Simulation summary

platinum (Pt) (space group Fm-3m), free-standing (111) slab, 0.68 nm thick,, slab of 3 atomic layers, ordered O adlayer (7.5 atoms/nm²) on the top surface by r2SCAN on rescaled PBEsol geometries (remark: not checked against measurements) -> surface binding energy per adsorbed O atom with respect to ½ O<sub>2</sub> (negative if favourable, not ZPE-corrected) -1.20 eV